Q: What does HSE06 give for NbIr (P4/mmm)?
A: The E_f is -0.65 eV atom⁻¹.

Q: What does optB88-vdW give for chalcocyanite (CuO4S) (remark: in its own antiferromagnetic order)?
A: The total magnetic moment per atom is 0.00 μB per atom.